Computed values

Task: estimate the GGA-PBEsol result for the (001) surface plane of CdBaO2 [Pnma, no. 62] (film thickness 17.9 Å).
Answer: surface energy per unit area 0.86 J m⁻²

Task: estimate the GGA-PBEsol result for PdPtNiTe6 [P312].
Answer: atomic volume 23.5 Å3/atom